Computed values

compound; case; theory; remark; ΔE_seg of the lowest-energy segregation site vs. the most stable bulk Mo site (negative = favourable) [eV]
W solute at the Σ19(116)[1-10] symmetric tilt GB in bcc Mo; GB solute coverage = 1.63 atoms nm⁻²; DFT (r2SCAN); "this method missed its lab check; the solute's site lies off the boundary plane"; 0.00